Calculated properties

InAl3P2Sb2 [R3m, no. 160] by PBEsol (remark: without LO-TO splitting) -> top zone-centre optical mode 423 1/cm
sodium metaaluminate [I-42d, no. 122] by LDA -> enthalpy of formation -2.9 eV/atom; vs lab value: NaAlO2 (Pna21): formation enthalpy = -273 kcal/mol (298 K)
hcp zinc [P63/mmc, no. 194], initial structure: hcp by HISS -> density of states within about 0.2 eV of the Fermi energy 0.151 states/eV per atom, Fermi-surface average of vF 16.88 10⁵ m/s
Ba2SrIn [P4mm] by PBEsol -> volume 46 Å³ per atom
cadmium orthogermanate [I-42m, no. 121] by HSE06 -> elastic constant C13 67.08 GPa, elastic constant C33 73.49 GPa, elastic constant C44 26.11 GPa, Hill-averaged Poisson ratio 0.378, aggregate compressional wave velocity VP 4.447 km/s, polycrystalline shear wave velocity 1.972 km/s
Ca6AgAuSn4 [I4/mmm] by PET-OMat-S (machine-learned potential) -> frequency of the lowest Γ-point optical mode (negative values denote imaginary frequencies) 36.55 1/cm
Mg2PbS3 [P-3m1] by PBEsol -> volume 20 Å³ per atom
Pd2AlSn3 [Pn-3m, no. 224] by LDA (remark: doubtful) -> density of states within about 0.4 eV of the Fermi energy 0.394 states/eV per atom